HSE06@PBE run on SnSiO4 (010) surface [Cmmm], 13.0 Å thick film finished: ionization energy = 8.62 eV
HSE06@PBE run on LaBiS3 [P3m1] finished: calculated smallest direct gap = 2.286 eV
PBEsol run on ScIrSi3 [I4mm], (100) surface, 4.1 Å film finished: density of states within about 0.2 eV of the Fermi level = 0.598 states/eV per atom
PBEsol run on molybdenum tetraphosphide [C2/c] finished: volume = 15.9 Å³/atom
r2SCAN+rVV10 run on NaYAsBr [R3m], (11-20) surface, 12.4 Å film finished: electron affinity = 2.53 eV
LDA run on La2Ni2In [P4/mbm], (100) surface, 3.8 Å film (remark: doubtful: it includes the strain energy of another functional's geometry) finished: surface energy = 1.19 J/m2
LDA run on L21 Co2FeAl finished: calculated band gap = 0.00 eV
SCAN run on Zr2MoWTe16 [I422] (remark: doubtful: it includes the strain energy of another functional's geometry) finished: energy of mixing from ZrWTe8 and ZrMoTe8 in the P422 structure = -0.226 meV/atom
PBE run on IrAl [P3m1], neutral Al vacancy (site 3 of 4), under -3% of biaxial strain in the (0001) plane, 32-atom cell finished: mean outward shift of the defect site's first shell of neighbours = -0.005 Å, largest shift of a host atom = 0.054 Å
PBEsol run on HfTiTe4 [P-3m1], neutral Hf vacancy, 24-atom cell finished: density of states within about 0.4 eV of the Fermi level = 0.567 states/eV per atom
PBE run on NbAsP [C2/m], (100) surface, 12.1 Å film finished: work function = 4.58 eV
HSE06 run on GeSb2SeTe3 [R3m], sheet, 1L nanosheet (remark: doubtful) finished: ionization energy = 5.26 eV
PBEsol run on double perovskite LiBa2ReO6 [Fm-3m], (110) surface, 5.7 Å film finished: ionization energy = 5.41 eV
PBEsol run on CdZnSeTe (11-20) surface [P3m1], 6.4 Å thick film finished: electron affinity = 3.75 eV
WC run on Ga3AlN4 (11-20) surface [P3m1], 6.4 Å thick film finished: electron affinity = 3.98 eV
r2SCAN run on magnesium metagermanate [C2/m], neutral germanium antisite on the magnesium site, 30-atom simulation cell, with respect to the elemental phases (remark: doubtful: it includes the strain energy of another functional's geometry) finished: formation energy = 5.53 eV